DFT results

Compound  Symmetry  System  Theory  Remark  Result
chalcopyrite cadmium germanium diarsenide  -  Y-on-Cd substitution, 1 out of 10  DFT-LDA  doubtful: it includes the strain energy of another functional's geometry  energy of substitution -0.6 eV
ruthenium monophosphide  C2/m  -  r2SCAN meta-GGA  -  average volume per atom 14 Å3/atom
Pt$_{4}$Cu$_{3}$  R3  Pd-on-Pt substitution (site 1 of 2), 1 out of 16  r2SCAN meta-GGA  -  cell parameter a 7.130 Å; unit-cell edge length c 6.592 Å; mean dopant–neighbour distance over the 12 closest atoms 2.699 Å; change in average atomic volume -0.124 %
HfZrSe$_{2}$Te$_{2}$  P3m1  neutral Te-on-Se antisite defect (site 2 of 4), 48 atoms/cell  r2SCAN+D3(BJ)  -  average DOS within approximately ±0.4 eV of the Fermi level 0.187 states/eV per atom